Task: estimate the rev-vdW-DF2 on r2SCAN+rVV10 geometries result for the reaction Si-O + NH3 → Si-NH2 + H-O of one molecule with one Si-O bond in a-Si2N2O (site selected as typical, Si–O distance 1.64 Å, first shell of 1 O and 3 N for the attacked Si and 2 Si for the leaving O, Si–O–Si = 114°) (remark: barely checked against measurements; a learned potential made the glass; probably about 0.2 eV too low, to judge by coupled cluster on molecules; the attacked bond doesn't fully break).
Answer: transition-state energy relative to the gas-phase molecule and pristine glass 2.81 eV

Task: estimate the a mean-field microkinetic model on rev-vdW-DF2 (worse than guessing on published processes) result for the thermal ALD cycle for CoSi2 on the Si-terminated (111) face of CoSi2 (first half-cycle Co(acac)2, second half-cycle SiH3N(CH3)2) (doses: 10 Pa for 2 s then 100 Pa for 10 s, with 5 s purges, acac: acetylacetonate) (remark: this model missed its lab check; growth from the precursor alone may be false; the model has no sink for the precursor's carbon, so any that stays limits growth; saturation is unsure, as dense layers rebuild the surface; no growth of CoSi2, with solid SiO2 favoured; that may be false, as this functional puts deposition too far uphill; not yet steady).
Answer: net Co atom uptake per ALD cycle at 200 °C 0.00 atoms/nm² and net Si atom uptake per ALD cycle at 200 °C 0.0099 atoms/nm²

Task: estimate the HSE06 on r2SCAN geometries result for an O atom (bonded to 1 In, 2 Ga and 1 Zn; 3.82 Å from the defect) at interstitial H (charge -1; as H on metal; nearest metals Zn at 1.7 Å, In at 1.8 Å, Ga at 2.5 Å, Zn at 3.3 Å and Zn at 3.3 Å) in melt-quenched amorphous InGaZnO4 (quench rate 270 K/ps) (remark: such values missed their lab check; a learned potential made the glass; usually not the lowest form at this charge).
Answer: ¹⁷O NMR quadrupolar coupling parameter C_Q 2.25 MHz

Task: estimate the dielectric-dependent range-separated hybrid r2SCAN result for Zr-site Ta in free-standing 1T-ZrSe2 single layer (remark: a charge is only barely stable).
Answer: stable charge state at midgap Fermi level 1 e, highest stable charge state 1 e and lowest accessible stable charge state q -2 e

Q: What does PBEsol ΔSCF on r2SCAN+rVV10 geometries give for an F atom (bonded to Rh of the surface; one of 2 alike) of reacted SF6 (split into F3S (on Rh) and 3 × F (on Rh)) on uncovered (111) face of rhodium (1.01 nm⁻² coverage) (remark: its lab check passed, but had no case like this; other products may be lower)?
A: The E_B(F 1s) (E_F = 0, calibrated to one experimental line) is 682.91 eV.

Q: What does scalar-relativistic CCSD(T) give for an isolated pair of neutral Ca and Zr atoms (lowest electronic state found, relative to the separate atoms) (remark: not checked against measurements; less sure, as one determinant describes the pair poorly)?
A: The potential energy of interaction with the atoms 2.2 Å apart is 1.575 eV and the potential energy of interaction with the atoms 2.4 Å apart is 1.084 eV.

Task: estimate the B2GP-PLYP-D3(BJ)//ωB97X-D3(BJ) result for the SiF2 + Br⁺ + 2e⁻ channel in the electron ionization of gas-phase SiF2Br (remark: not checked against measurements).
Answer: thermochemical threshold E_th(0 K) 13.61 eV

Task: estimate the HSE06 on r2SCAN+rVV10 geometries result for a freestanding (001)-oriented monoclinic Hf0.5Zr0.5O2 (P21/c) thin film with a thickness of 5 cation layers (alternating Hf and Zr planes, bare surfaces) (remark: not checked against measurements; the k-mesh can miss a band edge).
Answer: electron affinity (E_vac − bulk E_C), higher-E_vac face 3.02 eV and bulk-referenced electron affinity (lower-vacuum-level side) 2.96 eV

Q: What does r2SCAN with HSE06 band edges give for Fe_Si in α-quartz SiO2 (remark: less sure for a partly filled d or f shell; the host's gap may be too narrow; this method missed its lab check)?
A: The (+1/0) level relative to the valence band maximum is 1.18 eV, the (+1/0) level's depth below the conduction band minimum is 6.61 eV, the (0/−1) level relative to the valence band maximum is 2.91 eV and the (0/−1) level's depth below the conduction band minimum is 4.88 eV.

Q: What does rev-vdW-DF2 give for atomic B adsorbed on Ru(0001) (remark: this method missed its lab check)?
A: The formation energy referenced to gas-phase BH3 and H2 is -1.19 eV.

Q: What does ωB97M(2)//PBE0-D3(BJ) give for the gas-phase reaction ZnH(OiPr) → ZnH(OH) + propene (remark: not checked against measurements)?
A: The reaction enthalpy at 298 K is 57.7 kJ/mol.

Q: What does r2SCAN give for a Ga atom (bonded to 4 O; 3.05 Å from the defect) at interstitial H (charge -1; as a hydroxyl; nearest metals Ga at 2.5 Å, Ga at 2.6 Å, Ga at 2.6 Å, Ga at 2.7 Å and Ga at 3.0 Å) in amorphous Ga2O3 (remark: not checked against measurements; a learned potential made the glass; metals trap two of the electrons, and in HSE06 such forms are almost never as stable as charge +1; without the cell's charged background, about 0.2 eV higher per unit of positive charge; with the core hole its sign may differ)?
A: The initial-state ΔBE(Ga 1s) vs. the Ga mean in the defect-free film is -0.13 eV and the Ga 1s binding energy shift in the initial-state approximation, relative to the same atom without the defect is -0.23 eV.